DFT results

r2SCAN predicts that Pd5B (C2/m, no. 12) has a calculated energy gap of 0.00 eV.

GW (G₀W₀@r²SCAN) gives Ca2PdH4 (I4/mmm, no. 139) (start: r²SCAN) a calculated energy gap of 0.00 eV.

HSE06 predicts that AuIn3O6 (P-1, no. 2) has a calculated energy gap of 2.65 eV.

r2SCAN predicts that Ti3SiO (Cmcm) has a calculated energy gap of 0.00 eV.

r²SCAN+rVV10 gives Zn2InPN4 (Pmn21) a calculated energy gap of 1.86 eV.

r2SCAN gives Ca2Ge3O8 (C2/m, no. 12) a calculated energy gap of 3.85 eV.

DD-r²SCANH with spin-orbit coupling gives La2Ti2O7 (Cmc21) a calculated energy gap of 5.00 eV. Experimentally, La2Ti2O7 (monoclinic perovskite, P21) has a band gap of 3.8 eV.

HSE06 predicts that SrPbO2 (P21/m, no. 11) has a calculated energy gap of 3.18 eV.

r²SCANh predicts that LaPaTe4 (R-3m, no. 166) has a calculated energy gap of 1.55 eV.

HSE06 gives Sn2Te5 (C2/m) a calculated energy gap of 0.39 eV.

HSE06 predicts that K4Pd(PO4)2 (P-1, no. 2) has a calculated energy gap of 3.95 eV.

r2SCAN predicts that Nd2S3 (Pnma) (remark: 4f levels left out) has a calculated energy gap of 1.09 eV. Experiment gives Nd2S3 (phase not stated) a band gap of 2.7 eV.

HSE06 predicts that NaCuO (I4/mmm, no. 139) has a calculated energy gap of 2.66 eV.

HSE06 gives BaMnPF (P4/nmm, no. 129) a calculated energy gap of 1.99 eV.

G0W0 with spin-orbit coupling gives Mg2TaN3 (Cmc21, no. 36) a calculated energy gap of 4.60 eV.

HSE06 gives Ba2OTe (P4/nmm, no. 129) a calculated energy gap of 1.42 eV. Measurements on it find an optical gap of 3.0 eV (approximate value).

DD-r²SCANH predicts that wurtzite AlN (P63mc, no. 186) has a calculated energy gap of 6.67 eV. In experiments on it, the band gap is 6.0 eV (wurtzite, 300 K).

HSE06 gives SnGeO4 (I-4) a calculated energy gap of 4.64 eV.

DD-RSH-CAM with spin-orbit coupling predicts that Lu2ZrO5 (Cmcm, no. 63) has a calculated energy gap of 7.33 eV.

HSE06 gives FeAl3 (P42/mnm, no. 136) a calculated energy gap of 0.65 eV.

HSE06 predicts that Hg2GeSiP4 (I-4) has a calculated energy gap of 1.42 eV.

TASK predicts that strontium sulfoapatite (Sr10(PO4)6S) has a calculated energy gap of 5.90 eV.

HSE06 predicts that aragonite-type PrBO3 (remark: 4f levels left out) has a calculated energy gap of 6.38 eV.

optB86b-vdW gives CaSbS2F (P4/nmm, no. 129) a calculated energy gap of 0.00 eV.